Nb6MoPd (Cmmm), at 6 GPa / r²SCAN / longest Nb bond length in the first coordination shell: 3.322 angstrom / (V − V<sub>0</sub>)/V<sub>0</sub>: -2.866 %
Nb2MoTe6 (C2/m), +1% biaxial strain in the (100) plane / r2SCAN+D3(BJ) / longest Nb bond length in the first coordination shell: 3.241 angstrom / out-of-plane strain ε<sub>⊥</sub> for the (100) orientation: -0.739 %